Calculated properties

AgInSn (Cm)
functional: r²SCAN
5s-projected electron count per Sn site in the occupied bands: 1.6
centroid of the occupied Sn 5s PDOS (EF = 0): -6.91 eV
5p-projected electron count per Sn site in the occupied bands: 2.6
centroid of the occupied Sn 5p PDOS (EF = 0): -3.04 eV

NiPTe (Pmn2_1)
functional: r²SCAN
5p-projected electron count per Te site in the occupied bands: 4.0
centroid of the occupied Te 5p PDOS (EF = 0): -4.30 eV

LaNi3Ir2 (Cmmm)
functional: r²SCAN
5d-projected electron count per Ir site in the occupied bands: 8.0
centroid of the occupied Ir 5d PDOS (EF = 0): -2.98 eV

La2PdCuAs2O2 (P-4m2)
functional: r²SCAN
2p-projected electron count per O site in the occupied bands: 4.7
centroid of the occupied O 2p PDOS (EF = 0): -3.84 eV

dizirconium silicide (Pnma)
functional: r²SCAN
4d-projected electron count per Zr site in the occupied bands: 3.1
centroid of the occupied Zr 4d PDOS (EF = 0): -1.58 eV
3p-projected electron count per Si site in the occupied bands: 3.1
centroid of the occupied Si 3p PDOS (EF = 0): -2.61 eV

BaPdIn4 (Pmma)
functional: r²SCAN
5p-projected electron count per In site in the occupied bands: 2.1
centroid of the occupied In 5p PDOS (EF = 0): -2.98 eV

K2UI2Br4 (C2/m)
functional: r2SCAN+U
3p-projected electron count per K site in the occupied bands: 6.0
barycentre of the filled part of the K 3p band referenced to the valence band edge Ev: -12.98 eV
6d-projected electron count per U site in the occupied bands: 2.3
5f-projected electron count per U site in the occupied bands: 2.8
barycentre of the filled part of the U 5f band referenced to the valence band edge Ev: -0.68 eV
5p-projected electron count per I site in the occupied bands: 5.4

Pd8Au2Te (C2/m)
functional: r²SCAN
4d-projected electron count per Pd site in the occupied bands: 9.4
centroid of the occupied Pd 4d PDOS (EF = 0): -2.39 eV
5d-projected electron count per Au site in the occupied bands: 9.7
centroid of the occupied Au 5d PDOS (EF = 0): -3.99 eV
5s-projected electron count per Te site in the occupied bands: 1.7
centroid of the occupied Te 5s PDOS (EF = 0): -12.70 eV

PbInCl3 (R-3)
functional: r2SCAN+rVV10
6s-projected electron count per Pb site in the occupied bands: 2.0
barycentre of the filled part of the Pb 6s band referenced to the valence band edge Ev: -7.09 eV
6p-projected electron count per Pb site in the occupied bands: 1.2
5s-projected electron count per In site in the occupied bands: 1.8
barycentre of the filled part of the In 5s band referenced to the valence band edge Ev: -2.27 eV
5p-projected electron count per In site in the occupied bands: 0.9

Tl2YbP2S7 (C2/m)
functional: r2SCAN+rVV10
3p-projected electron count per P site in the occupied bands: 2.9
3p-projected electron count per S site in the occupied bands: 4.5
barycentre of the filled part of the S 3p band referenced to the valence band edge Ev: -2.22 eV

La3SbPN (P2_1/m)
functional: r2SCAN+rVV10
5p-projected electron count per Sb site in the occupied bands: 3.9
centroid of the occupied Sb 5p PDOS (EF = 0): -1.43 eV
3p-projected electron count per P site in the occupied bands: 3.8
centroid of the occupied P 3p PDOS (EF = 0): -2.04 eV
2p-projected electron count per N site in the occupied bands: 3.8
centroid of the occupied N 2p PDOS (EF = 0): -2.15 eV

InGa2N3 (Cmc21)
functional: r²SCAN
5s-projected electron count per In site in the occupied bands: 0.8
barycentre of the filled part of the In 5s band referenced to the valence band edge Ev: -5.54 eV
5p-projected electron count per In site in the occupied bands: 0.9
barycentre of the filled part of the In 5p band referenced to the valence band edge Ev: -2.93 eV
4s-projected electron count per Ga site in the occupied bands: 0.7
barycentre of the filled part of the Ga 4s band referenced to the valence band edge Ev: -7.31 eV

C12H16Br2MnN8 (C2/c)
functional: r2SCAN+rVV10
3d-projected electron count per Mn site in the occupied bands: 5.2
barycentre of the filled part of the Mn 3d band referenced to the valence band edge Ev: -2.10 eV
2p-projected electron count per C site in the occupied bands: 2.9
barycentre of the filled part of the C 2p band referenced to the valence band edge Ev: -5.88 eV
2p-projected electron count per N site in the occupied bands: 3.4
barycentre of the filled part of the N 2p band referenced to the valence band edge Ev: -6.44 eV

Sm(HCO2)3 (R3m)
functional: r²SCAN
5d-projected electron count per Sm site in the occupied bands: 1.1
barycentre of the filled part of the Sm 5d band referenced to the valence band edge Ev: -3.80 eV
1s-projected electron count per H site in the occupied bands: 0.8
barycentre of the filled part of the H 1s band referenced to the valence band edge Ev: -5.50 eV
2p-projected electron count per C site in the occupied bands: 2.0
barycentre of the filled part of the C 2p band referenced to the valence band edge Ev: -5.79 eV

Pt8Zn2As (P4/mmm)
functional: r²SCAN
4p-projected electron count per As site in the occupied bands: 3.5
centroid of the occupied As 4p PDOS (EF = 0): -5.39 eV

Zn2TeF8 (C2/m)
functional: r²SCAN
3d-projected electron count per Zn site in the occupied bands: 10
barycentre of the filled part of the Zn 3d band referenced to the valence band edge Ev: -4.27 eV
5s-projected electron count per Te site in the occupied bands: 1.8
barycentre of the filled part of the Te 5s band referenced to the valence band edge Ev: -8.28 eV
5p-projected electron count per Te site in the occupied bands: 1.3
barycentre of the filled part of the Te 5p band referenced to the valence band edge Ev: -6.51 eV

LaTiTa3O11 (C2)
functional: r²SCAN
5d-projected electron count per La site in the occupied bands: 1.0
barycentre of the filled part of the La 5d band referenced to the valence band edge Ev: -2.98 eV
4f-projected electron count per La site in the occupied bands: 0.2
barycentre of the filled part of the La 4f band referenced to the valence band edge Ev: -1.87 eV
3d-projected electron count per Ti site in the occupied bands: 1.9
barycentre of the filled part of the Ti 3d band referenced to the valence band edge Ev: -3.06 eV

Mn3RhAl4 (P2/m)
functional: r²SCAN
3d-projected electron count per Mn site in the occupied bands: 5.8
centroid of the occupied Mn 3d PDOS (EF = 0): -2.40 eV
4d-projected electron count per Rh site in the occupied bands: 8.5
centroid of the occupied Rh 4d PDOS (EF = 0): -3.17 eV
3p-projected electron count per Al site in the occupied bands: 2.4
centroid of the occupied Al 3p PDOS (EF = 0): -3.89 eV

Rb2LiNbS4 (Fddd)
functional: r2SCAN+rVV10
4p-projected electron count per Rb site in the occupied bands: 6.0
barycentre of the filled part of the Rb 4p band referenced to the valence band edge Ev: -10.19 eV
4d-projected electron count per Nb site in the occupied bands: 3.9
3p-projected electron count per S site in the occupied bands: 4.8
barycentre of the filled part of the S 3p band referenced to the valence band edge Ev: -1.60 eV

RbPuF5 (P-1)
functional: r2SCAN+U
2p-projected electron count per F site in the occupied bands: 5.5
barycentre of the filled part of the F 2p band referenced to the valence band edge Ev: -2.73 eV

CuSnSbTe3 (P2_1/m)
functional: r2SCAN+rVV10
3d-projected electron count per Cu site in the occupied bands: 9.8
centroid of the occupied Cu 3d PDOS (EF = 0): -2.64 eV
5s-projected electron count per Sn site in the occupied bands: 1.9
centroid of the occupied Sn 5s PDOS (EF = 0): -6.63 eV
5p-projected electron count per Sn site in the occupied bands: 2.0
5s-projected electron count per Sb site in the occupied bands: 1.9

L12 LuAl3
functional: r²SCAN
5d-projected electron count per Lu site in the occupied bands: 2.9
centroid of the occupied Lu 5d PDOS (EF = 0): -2.70 eV
4f-projected electron count per Lu site in the occupied bands: 14
centroid of the occupied Lu 4f PDOS (EF = 0): -4.63 eV
3p-projected electron count per Al site in the occupied bands: 2.0
centroid of the occupied Al 3p PDOS (EF = 0): -3.56 eV

Ti5C4O (C2/m)
functional: r²SCAN
3d-projected electron count per Ti site in the occupied bands: 2.7
centroid of the occupied Ti 3d PDOS (EF = 0): -3.68 eV
2p-projected electron count per C site in the occupied bands: 3.4
centroid of the occupied C 2p PDOS (EF = 0): -3.60 eV
2p-projected electron count per O site in the occupied bands: 5.0
centroid of the occupied O 2p PDOS (EF = 0): -6.56 eV

Sr2CaSnN (P4/mmm)
functional: r2SCAN+rVV10
5s-projected electron count per Sn site in the occupied bands: 1.7
centroid of the occupied Sn 5s PDOS (EF = 0): -6.29 eV
5p-projected electron count per Sn site in the occupied bands: 4.0
centroid of the occupied Sn 5p PDOS (EF = 0): -0.72 eV
2p-projected electron count per N site in the occupied bands: 4.8
centroid of the occupied N 2p PDOS (EF = 0): -0.99 eV

Ca5ZnPb3 (P63/mcm)
functional: r²SCAN
3d-projected electron count per Zn site in the occupied bands: 10
centroid of the occupied Zn 3d PDOS (EF = 0): -7.34 eV
6s-projected electron count per Pb site in the occupied bands: 1.8
centroid of the occupied Pb 6s PDOS (EF = 0): -8.30 eV
6p-projected electron count per Pb site in the occupied bands: 4.0
centroid of the occupied Pb 6p PDOS (EF = 0): -1.33 eV

BaGdI4 (C2/c)
functional: r2SCAN+rVV10
5p-projected electron count per Ba site in the occupied bands: 6.0
barycentre of the filled part of the Ba 5p band referenced to the valence band edge Ev: -15.56 eV
5d-projected electron count per Gd site in the occupied bands: 2.1
4f-projected electron count per Gd site in the occupied bands: 7.1
barycentre of the filled part of the Gd 4f band referenced to the valence band edge Ev: -6.41 eV
5p-projected electron count per I site in the occupied bands: 5.5

HfNbB4 (P6/mmm)
functional: r²SCAN
5d-projected electron count per Hf site in the occupied bands: 3.0
centroid of the occupied Hf 5d PDOS (EF = 0): -4.71 eV
4d-projected electron count per Nb site in the occupied bands: 4.1
centroid of the occupied Nb 4d PDOS (EF = 0): -4.49 eV
2p-projected electron count per B site in the occupied bands: 2.5
centroid of the occupied B 2p PDOS (EF = 0): -5.92 eV

Sr4CaAu2O8 (I4/mmm)
functional: r²SCAN
5d-projected electron count per Au site in the occupied bands: 8.8
barycentre of the filled part of the Au 5d band referenced to the valence band edge Ev: -4.40 eV
2p-projected electron count per O site in the occupied bands: 5.2
barycentre of the filled part of the O 2p band referenced to the valence band edge Ev: -2.07 eV

Al4Si2O8(OH)F3 (Pc)
functional: r²SCAN
2p-projected electron count per O site in the occupied bands: 5.2
barycentre of the filled part of the O 2p band referenced to the valence band edge Ev: -2.88 eV
2p-projected electron count per F site in the occupied bands: 5.7
barycentre of the filled part of the F 2p band referenced to the valence band edge Ev: -4.05 eV

U3Co3Sb4 (I-43d)
functional: r²SCAN
6d-projected electron count per U site in the occupied bands: 3.1
5f-projected electron count per U site in the occupied bands: 2.9
centroid of the occupied U 5f PDOS (EF = 0): -0.85 eV
3d-projected electron count per Co site in the occupied bands: 7.8
centroid of the occupied Co 3d PDOS (EF = 0): -2.00 eV
5s-projected electron count per Sb site in the occupied bands: 1.4

LiLuP4O12 (C2/c)
functional: r²SCAN
5d-projected electron count per Lu site in the occupied bands: 1.1
barycentre of the filled part of the Lu 5d band referenced to the valence band edge Ev: -3.34 eV
4f-projected electron count per Lu site in the occupied bands: 14
barycentre of the filled part of the Lu 4f band referenced to the valence band edge Ev: -1.34 eV
3p-projected electron count per P site in the occupied bands: 1.1
barycentre of the filled part of the P 3p band referenced to the valence band edge Ev: -5.50 eV

BaAgAu3 (Cmcm)
functional: r²SCAN
5p-projected electron count per Ba site in the occupied bands: 6.0
centroid of the occupied Ba 5p PDOS (EF = 0): -13.73 eV
4d-projected electron count per Ag site in the occupied bands: 9.9
centroid of the occupied Ag 4d PDOS (EF = 0): -4.48 eV
5d-projected electron count per Au site in the occupied bands: 9.8
centroid of the occupied Au 5d PDOS (EF = 0): -4.08 eV